Calculated properties

According to r2SCAN+rVV10, a ferroelectric Pca2_1 HfO2(111) film sandwiched between Ru(0001) electrodes under short-circuit conditions (6 cation planes thick, hcp Ru strained to fit the film, abrupt single-domain model, polarization counted from cubic fluorite, with 1/2 O removed for each outermost cation at its top interface, polarized toward the top interface, at the interface that the polarization points away from) (remark: not checked against measurements) has a distance from the film's outermost cations to the electrode's first plane of 2.89 Å, a buckling of the electrode's first plane of 0.14 Å, a Bader charge of the nearer half of the electrode of 1.14 e/nm², a mean Bader charge of the film's outermost O of -1.24 e and a greatest height of the film's O beyond its outermost cations of 0.97 Å.
According to r2SCAN+rVV10, a ferroelectric Pca2_1 ZrO2(001) film sandwiched between W(110) electrodes under short-circuit conditions (8 cation planes thick, bcc W strained to fit the film, abrupt single-domain model, polarization counted from cubic fluorite, with 1/2 O removed for each outermost cation at its top interface, polarized away from the top interface, at the interface that the polarization points away from) (remark: not checked against measurements) has a distance from the film's outermost cations to the electrode's first plane of 2.73 Å, a buckling of the electrode's first plane of 0.25 Å, a Bader charge of the nearer half of the electrode of -0.28 e/nm², a mean Bader charge of the film's outermost O of -1.27 e and a greatest height of the film's O beyond its outermost cations of 1.35 Å.